DFT results

formula; symmetry; case; functional; result
BeMg3S4; I-42m; -; HSE06 hybrid DFT; lowest optical phonon at the zone centre (negative if imaginary) 140.4 cm⁻¹
TiSe; P63/mmc, no. 194; under uniaxial strain of +0.5% in the [0001] direction; GGA-PBEsol; lowest optical phonon at the zone centre (negative if imaginary) 174.1 cm⁻¹
Al2Ta; P6/mmm, no. 191; cell parameters taken from ZrAl2; HSE06 hybrid DFT; lowest optical phonon at the zone centre (negative if imaginary) -29.97 cm⁻¹
ordered AuSeBr0.75Cl0.25; P1, no. 1; -; r2SCAN meta-GGA; lowest optical phonon at the zone centre (negative if imaginary) 20.19 cm⁻¹
CaCu2Si2N; I4/mmm; -; MACE-MPA-0 (machine-learned potential); lowest optical phonon at the zone centre (negative if imaginary) 112.4 cm⁻¹
BaSrSn2N4; I-4; +1% uniaxial strain along [110], other dimensions held; r2SCAN meta-GGA; "lowest optical phonon at the zone centre (negative if imaginary) 102.4 cm⁻¹; mean electronic relative permittivity 6.096; long-wavelength refractive index (mean over directions) 2.469"
Ag2CaGe2; I4/mmm, no. 139; under uniaxial strain of +2% in the [110] direction; GGA-PBEsol; lowest optical phonon at the zone centre (negative if imaginary) 54.78 cm⁻¹
hcp Ir; -; under biaxial strain of +1.2% in the (11-20) plane; GGA-PBEsol; lowest optical phonon at the zone centre (negative if imaginary) 119.9 cm⁻¹
SnCdSSe; P-6m2, no. 187; cell parameters taken from CdPbSSe; rev-vdW-DF2; lowest optical phonon at the zone centre (negative if imaginary) -27.31 cm⁻¹
AuGePSe; R3m, no. 160; -; PET-OMat-S (machine-learned potential); lowest optical phonon at the zone centre (negative if imaginary) 30.00 cm⁻¹
Al2Co3Ge2; Immm, no. 71; +1% (100) biaxial strain, out-of-plane dimension fixed; GGA-PBEsol; lowest optical phonon at the zone centre (negative if imaginary) 103.5 cm⁻¹
Co6N; P-31m, no. 162; -; HSE06 hybrid DFT; lowest optical phonon at the zone centre (negative if imaginary) 84.25 cm⁻¹